Computed values

Compound; Case; Functional; Remark; Result
clean (100) surface of TiN; "reaction Mo(CO)6 → Mo(CO)5* + CO* at a full inhibitor layer of butylphosphonic acid (bound by BuPO3H2 → PC4H10O3* + ½ H2; 5.6 per nm²), 1.78 nm² cell, gas at 10 Pa"; transition-state theory on r2SCAN+rVV10; "not checked against measurements; a surface atom is drawn up, over an unknown barrier; from a constrained structure, not a true saddle; its electronic state is in doubt; the final products' energy is unknown; with estimated vibrations"; "log10 of the net rate per site in s⁻¹, ignoring competing reactions (150 °C) -102.6; log10 of the net rate per site in s⁻¹, ignoring competing reactions (250 °C) -83.3; log10 of the net rate per site in s⁻¹, ignoring competing reactions (350 °C) -70.2"
bare Ru(0001); "reaction [C7H7N]H* + Ru(EtCp)2 → [C7H7N]Ru(EtCp)* + EtCpH (Ru(EtCp)2 = bis(ethylcyclopentadienyl)ruthenium) at a full inhibitor layer of p-toluidine (bound by toluidine → C7H8N* + ½ H2; 1.9 per nm²), 1.57 nm² cell, gas at 10 Pa"; transition-state theory on optB88-vdW//r2SCAN+rVV10; "not checked against measurements; with estimated vibrations"; log10 of the rate constant of the reaction from the adsorbed state in s⁻¹ (250 °C) -11.0
amorphous HfO2 with 6.7×10¹⁴ OH/cm²; "reaction O-H* + HfCl4 → O-HfCl3* + HCl at a full inhibitor layer of phenylphosphonic acid (bound by PhPO3H2 + OH* → PC6H5O3* + H* + H2O; 3.3 per nm²), less one molecule per cell,, 1.19 nm² cell"; ωB97M-V//r2SCAN+rVV10; "not checked against measurements; one patch of a glass that a learned potential made"; reaction energy (from the separated reactants to the separated products) -0.85 eV
α-cristobalite SiO2(101) surface with 4.9 Cl atoms per nm²; reaction Cl* + RuO4 → RuO4Cl* (bound by one of its O in the place of that Cl), 1.63 nm² cell; optB88-vdW//r2SCAN+rVV10; r2SCAN+rVV10 missed its lab check on barriers; "activation barrier (from the adsorbed state) 1.34 eV; transition-state energy (relative to the separated reactants) 0.91 eV"